## gas-phase ion-pair formation e⁻ + InBr3(NHMe2) → InBr2(NHMe2)⁺ + Br⁻ + e⁻
ωB97M-V//ωB97X-D3(BJ) results
remark: not checked against measurements
thermochemical threshold at 0 K: 6.84 eV

## amorphous phase of In-Ga-Zn-O with 3:1:2 cation stoichiometry, O atom (bonded to 1 In, 2 Ga and 1 Zn at 2.01 to 2.15 Å), melt-quench model no. 3, without defects
r2SCAN results
remark: such values missed their lab check; a learned potential made the glass
¹⁷O quadrupolar coupling constant C_Q: -2.77 MHz
asymmetry ηQ of the quadrupole coupling tensor: 0.76

## atomic F adsorbed on fluorinated MgO(111), with 13.1 bridging F per nm², coverage of 1.09 nm⁻²
r2SCAN+rVV10 results
remark: the gap nearly closes, so it's sensitive to the cell and method; a bond of the surface opens
dispersion component of the adsorption energy from the nonlocal correlation functional: 0.04 eV
change in vibrational zero-point energy (ZPE) due to adsorption: 0.04 eV
highest harmonic wavenumber of the adsorbate: 655 cm-1

## gaseous GeCl4, name: germanium tetrachloride
ωB97M-V//ωB97X-D3(BJ) results
Cl 3p character of the excess-electron orbital in the relaxed anion: 54 %
Ge 4s character of the excess-electron orbital in the relaxed anion: 32 %
Ge 4p character of the excess-electron orbital in the relaxed anion: 11 %
√⟨r²⟩ of the excess-electron orbital at the anion's equilibrium structure: 2.3 Å

## A-La2O3, Mo interstitial
G0W0 from r2SCAN + r2SCAN relaxation energies results
remark: a lower state may be missing; less sure for a partly filled d or f shell; r2SCAN misplaces the host's 4f levels; the host's gap may be too narrow; not converged with the cell's size; not checked against measurements
ε(1+/0) − Ev: 4.03 eV

## CH3CHCH(ads) → CH3CCH(ads) + H(ads) on CoSi2(110) with mixed Co/Si termination
r2SCAN+rVV10//rev-vdW-DF2 results
remark: not checked against measurements
surface reaction energy ΔE, each adsorbate in its own cell: -0.06 eV

## amorphous phase of In-Ga-Zn-O with 1:1:2 cation stoichiometry, Zn atom (neighbours O at 1.85, 1.86 and 2.02 Å; nearest metal In at 3.05 Å; 2.39 Å from the defect) at an O vacancy (charge +1; the missing O was bonded to 1 In, 1 Ga and 2 Zn; nearest metals In at 1.8 Å, Zn at 2.4 Å, Zn at 2.4 Å, Ga at 2.7 Å and Zn at 3.4 Å)
r2SCAN results
remark: a learned potential made the glass; this form is never the stable one in HSE06
l = 0 component of the spin population in the atom's PAW augmentation sphere: -0.001 electrons
p component of the local spin magnetization in the PAW sphere: 0.014 electrons
d-projected spin population within the atomic PAW sphere: 0.022 electrons

## BPSG with an atomic ratio B:P:Si = 3:2:14 (modeled as Si28B6P4O75), reaction P-O + H2 → P-H + H-O of one molecule with one P-O bond, for one 1.56 Å P–O bond chosen for a low-energy transition state, attacked P bonded to 4 O, leaving O bonded to 1 P and 1 Si with a bond angle of 152°
r2SCAN+rVV10 results
remark: the glass is a bond-switching model
zero-point shift in the energy of the molecular precursor state at the bond (free gas and empty glass as reference): 0.17 eV

## Al2O3 (amorphous, 7.2 surface OH per nm²), intact adsorbed SiH2Cl2, surface coverage 0.90 nm⁻²
r2SCAN on r2SCAN+rVV10 geometries results
remark: one small patch, and a learned potential made the glass; the surface is metastable, as it has a lower form; a bond of the surface opens
change in the vacuum energy level from the adsorbate-free to the adsorbate-covered surface: 0.45 eV

## gas-phase reaction SnMe3I → SnMe3 + I
PBE0-D3(BJ) results
bond dissociation enthalpy at 298 K: 295.0 kJ mol⁻¹
entropy change of the reaction at 298 K and 1 bar: 132 J/(mol K)

## amorphous phase of In-Ga-Zn-O with 1:4:1 cation stoichiometry, O atom (bonded to 2 Ga and 2 Zn; 2.91 Å from the defect) at an O vacancy (charge 0; the missing O was bonded to 3 Ga; nearest metals Ga at 1.5 Å, Ga at 1.7 Å, Ga at 2.3 Å, Ga at 3.1 Å and Zn at 3.1 Å)
r2SCAN results
remark: not checked against measurements; a learned potential made the glass; with the core hole its sign may differ
initial-state O 1s core-level binding energy shift relative to the O average in the defect-free film: 0.26 eV
defect-induced initial-state shift in the O 1s binding energy of the same atom: -0.37 eV

## CH2CCH(ads) → CHCCH(ads) + H(ads) on NiSi(111) with mixed Ni/Si termination
rev-vdW-DF2 results
remark: not checked against measurements
surface reaction energy ΔE, each adsorbate in its own cell: -0.11 eV

## reactant complex of the gas-phase abstraction Ni(acac)2 + H → Ni(CH3C(O)CHC(CH2)O)(acac) + H2, quartet; acac: acetylacetonate
ωB97X-D3(BJ) results
remark: a ground state's spin is unsure
entropy minus the summed entropies of the isolated reactants, all at 1 bar and 298 K: -63.9 J/(mol K)

## GaPtHf in #190, at the r2SCAN equilibrium geometry
PBEsol + Boltzmann transport with a constant relaxation time results
remark: the same calculation in r2SCAN missed its lab check on Hall coefficients for a constant mean free path; a component's sign depends on the scattering that is assumed; so anisotropic that a polycrystal's value can lie far from the mean
295 K ordinary Hall coeff. (low field, B along a, − for electrons, + for holes): -5.31 ×10⁻¹⁰ m³/C
ordinary part of the weak-field Hall coefficient at 295 K for H//c (RH < 0 if electron-like): 12.5 ×10⁻¹⁰ m³/C
direction-averaged ordinary low-field Hall coefficient RH at 295 K (negative for electrons): 0.616 ×10⁻¹⁰ m³/C

## a-GaF3, reaction Ga* + F* + SiCl4(g) → GaCl* + SiFCl3(g) at a top Ga atom (originally bonded to 5 F), 1.39 nm² surface cell
RPBE//r2SCAN+rVV10 results
remark: not checked against measurements; one site of one small amorphous model
reaction energy for uptake of the ligand: -0.79 eV

## amorphous TiO2 with 4.1 OH per nm², MoCl5 adsorbed, 1.46 nm² cell, gas at 10 Pa
transition-state theory on r2SCAN+rVV10 results
remark: not checked against measurements; includes a surface proton's move; one patch of a glass that a learned potential made
log10 θeq of the intact molecule at 250 °C, neglecting reactions: -0.8

## P21/c monoclinic phase of ZrO2 with Sc dopants at 6.25% of cation sites and charge-neutralizing O vacancies at 1.56% of sites, fully relaxed, single Zr30Sc2O63 SQS
LDA results
mean strain-clamped static permittivity, electronic plus ionic: 19.1
smallest eigenvalue of the static εr tensor at zero strain change: 16.0
intermediate principal static dielectric constant (strain-clamped): 19.8
highest principal static relative permittivity at constant strain: 21.4

## Pca2_1 Hf0.5Zr0.5O2 (011) slab in vacuum (8 cation layers), polarization along c, alternating Hf and Zr planes, 1 F⁻ adsorbed on the positive surface and as many H⁺ on the negative surface per 37 Å² cell
LDA on r2SCAN+rVV10 geometries results
remark: not checked against measurements; sensitive to the arrangement of H
vacuum level offset ΔE_vac (positive polar face minus negative polar face): 2.32 eV

## polar orthorhombic (Pca21) ZrO2 with Sc on 3.12% of the cation sites and V on 3.12% of the cation sites, stress-free, one quasi-random Zr30ScVO64 cell, single domain, axis 1 the long one and 3 along the polarization as counted from fluorite
r2SCAN results
remark: not checked against measurements
piezoelectric stress coefficient e33: -1.59 C m⁻²
piezoelectric stress coefficient e31: -2.40 C m⁻²
piezoelectric stress coefficient e32: -2.02 C m⁻²
piezoelectric stress coefficient e15: -0.46 C m⁻²
piezoelectric stress coefficient e24: 0.72 C m⁻²

## polar o-ZrO2 with 6.25% of the cations replaced by Ge, in-plane lattice fixed to the polar phase's (001) plane at -2% biaxial strain, most stable orientation of this phase, one Zr30Ge2O64 special quasirandom structure
r2SCAN+rVV10 results
ECN of Ge: 5.6
mean interatomic distance from Ge to its bonded neighbors: 1.920 Å
ECN of Zr: 6.5
mean interatomic distance from Zr to its bonded neighbors: 2.137 Å
ECN of O: 3.2
mean interatomic distance from O to its bonded neighbors: 2.117 Å

## amorphous HfO2 with 6.7 F per nm², reaction Hf(OCH3)3* + F* + CH3OH(g) → Hf(OCH3)4* + HF(g) at a top Hf atom (originally bonded to 5 F and 1 O), 1.19 nm² cell
r2SCAN+rVV10 results
remark: not checked against measurements; one patch of a glass that a learned potential made; the surface is metastable, as it has a lower form
reaction energy for uptake of the ligand: 0.33 eV

## gaseous Co(O2CH), name: (formato)cobalt
ωB97M-V//ωB97X-D3(BJ) results
remark: not checked against measurements
VIE: 7.89 eV
adiabatic ionization potential: 7.66 eV
vertical electron affinity (VEA): 0.91 eV
EA (adiabatic, to the rearranged anion): 1.20 eV
anion VDE (rearranged anion structure): 1.78 eV

## β-Ga2O3 (C2/m) with W on 1.67% of the Ga sites (6.3×10²⁰ cm⁻³), periodic array of neutral dopants, site beside 6 O, at the undoped r2SCAN lattice, site symmetry m
r2SCAN results
remark: the same calculation in HSE06 missed its lab check; dopant states pin the Fermi level, so the carrier count is an estimate
spin-orbit correction to the optical effective mass m*_opt in a rigid-band model of the pristine host at equal electron density: 0.0 %

## loss of a C atom from CH3C* to give CH3* + C* on an Al-terminated θ-CuAl2(001) slab
rev-vdW-DF2 results
remark: not checked against measurements
surface reaction energy ΔE, each adsorbate in its own cell: 0.62 eV